Computed values

With r²SCAN+rVV10, we obtain for HNEtMe adsorbed on bare NiAl(110) (1.08 intact molecules per nm²) a shortest bond from adsorbate N to surface Al of 2.11 Å, a largest change in C-N bond length on adsorption of 0.030 Å and a largest change in C-H bond length on adsorption of -0.013 Å.